Computed values

compound & system & theory & remark & result \\
\hline
Si(110) surface with all other sites capped by H & band of the rock of SiH3 bonded to Si (mixed with the motion of the slab's own bonds; 2 modes per cell) at the reacting site after the step SiH3Cl(g) → SiH3* + Cl* (at two bonded surface atoms (bare Si and bare Si)), 1.3 nm² per periodic cell & DFT-PBEsol & not checked against measurements; the product may have lower forms & IR intensity per cell from the dynamic dipole normal to the surface 7.1 km/mol \\
(0001̄)-oriented 4H-SiC with bilayer surface steps and an adlayer of H & band of the antisymmetric deformation of SiH3 bonded to Si (2 modes per cell) at the reacting site after the step SiH2(g) + H* → SiH3* (at a surface Si atom at a step's edge; with very narrow terraces), 2.6 nm² per periodic cell & r2SCAN+rVV10 & not checked against measurements; the product may have lower forms & IR intensity per cell from the dynamic dipole normal to the surface 10 km/mol \\
amorphous SiO₂ with surface trimethylsilyloxy (2.1 nm⁻²) and OH (2.1 nm⁻²) species & band of the O-H stretch of weakly hydrogen-bonded OH bonded to Si (2 modes per cell), 1.5 nm² per periodic cell & DFT-PBEsol & not checked against measurements; one small patch, and a learned potential made the glass & IR intensity per cell from the dynamic dipole normal to the surface 36 km/mol \\
bare Co(0001) & band of the C-C stretch of CH3 bonded to C (mixed with the rock of CH3 bonded to C; skeletal bend at S bonded to C and three Co; one mode per cell) at the reacting site after the step EtSH → SEt* + H* (EtSH dissociates at a bond to H), 0.8 nm² cell & r2SCAN+rVV10 & not checked against measurements; the product may have lower forms & IR intensity per cell from the dynamic dipole normal to the surface 0.7 km/mol \\
hydroxylated (001) face of monoclinic-phase HfO₂ with bridge-bonded OH at an areal density of 7.6 nm⁻² & band of the rock of CH3 bonded to Si (mixed with the antisymmetric Si-C stretch of CH3 bonded to Si; the 3rd highest in wavenumber of 3 such; 2 modes per cell) at the reacting site after the step O-H* + SiMe3(NMe2) → O-SiMe3* + HNMe2, 1.1 nm² per periodic cell & r2SCAN+rVV10 & not checked against measurements; the product may have lower forms & IR intensity per cell from the dynamic dipole normal to the surface 0.6 km/mol \\
hydroxylated α-Al2O3(0001), with 15.3 bridging OH per nm² & band of the O-H stretch of OH bonded to two Al (the lower in wavenumber of 2 such; 2 modes per cell) at the reacting site before the step O-H* + Hf(MeCp)2Me(OMe) → O-Hf(MeCp)2(OMe)* + CH4, 1.4 nm² cell & r2SCAN+rVV10 & not checked against measurements & IR intensity per cell from the dynamic dipole normal to the surface 15 km/mol \\
clean Ru(0001) surface & band of the antisymmetric C-H stretch of CH3 bonded to N (2 modes per cell) at the reacting site before the step NMe2* + H* → HNMe2 (earlier: HNMe2 dissociates at a bond to H), 1.0 nm² per periodic cell & rev-vdW-DF2 & not checked against measurements & IR intensity per cell from the dynamic dipole normal to the surface 0.0 km/mol \\
β-phase Si₃N₄ (0001) surface with areal densities of 6.0 NH₂/nm² and 6.0 NH/nm² & band of the N-H stretch of NH bonded to two Si (the higher in wavenumber of 2 such; one mode per cell) at the reacting site after the step N-H* + Hf(OMe)4 → N-Hf(OMe)3* + MeOH, 1.5 nm² per periodic cell & DFT-PBEsol & not checked against measurements; the product may have lower forms; rough, from few k-points & absolute IR intensity A per cell (E ∥ surface, both directions summed) 35 km/mol \\
(2×1)-reconstructed Ge(100) surface with each dimer capped by one OH and one H and all OH on the same side of the row & band of the skeletal bend at Mo bonded to Cl and three O (mixed with the skeletal bend at Ge bonded to three Ge and O; the lower in wavenumber of 2 such; one mode per cell) at the reacting site after the step O-H* + MoO2Cl2 → O-MoO2Cl* + HCl, 1.3 nm² per periodic cell & DFT-PBEsol & not checked against measurements; the product may have lower forms; rough, from few k-points & absolute IR intensity A per cell (E ∥ surface, both directions summed) 1.1 km/mol \\
bare AlN(10-10) & band of the rock of CH3 bonded to Al and Si (mixed with the rock of CH3 bonded to Si; skeletal bend at Al bonded to four N; one mode per cell) at the reacting site after the step SiMe3(NMe2) → SiMe3* + NMe2*, 0.9 nm² per periodic cell & r2SCAN+rVV10 & not checked against measurements; the product may have lower forms & IR intensity per cell from the dynamic dipole normal to the surface 0.0 km/mol \\